First-principles data

CdNa2SiSe3S [Cm]
functional: r2SCAN+D3(BJ)
remark: doubtful: it includes the strain energy of another functional's geometry
enthalpy of mixing ΔH_mix from the I-42m end members Na2CdSiSe4 and Na2CdSiS4: 1.997 meV per atom